LaVO4(011) with a CuGaSe2(101) overlayer by r2SCAN+rVV10 with HSE06 band edges -> valence offset (film less substrate) 3.47 eV, conduction offset (film less substrate) -0.280 eV
CuGaS2(110) with a rhombohedral LaAlO3(11-20) overlayer by r2SCAN+rVV10 with HSE06 band edges -> valence offset (film less substrate) -2.76 eV, conduction offset (film less substrate) 0.302 eV
Pnma LaYO3(110) on P63/mmc InGaO3(0001) by r2SCAN+rVV10 with HSE06 band edges -> valence offset (film less substrate) 0.636 eV, conduction offset (film less substrate) 3.69 eV
Cs2HgO2(001) with a rhombohedral GeTe(11-20) overlayer by r2SCAN+rVV10 with HSE06 band edges -> valence offset (film less substrate) 1.79 eV, conduction offset (film less substrate) -0.908 eV
Pr2O2Se(0001) with a ZnSe(111)B overlayer, lattice match 3 by r2SCAN+rVV10 with HSE06 band edges (remark: 4f levels left out) -> valence offset (film less substrate) -0.781 eV, conduction offset (film less substrate) -1.44 eV
MnO2(100) with a MgO(100) overlayer by r2SCAN+rVV10 with HSE06 band edges -> valence offset (film less substrate) 0.758 eV, conduction offset (film less substrate) 5.68 eV
BaMg2Bi2(10-11) with an AlF3(01-12) overlayer, lattice match 3 by r2SCAN+rVV10 with HSE06 band edges -> valence offset (film less substrate) -9.72 eV, conduction offset (film less substrate) 0.459 eV
WSe2(0001) with a ZrOS(110) overlayer by r2SCAN+rVV10 with HSE06 band edges -> valence offset (film less substrate) -1.71 eV, conduction offset (film less substrate) 0.354 eV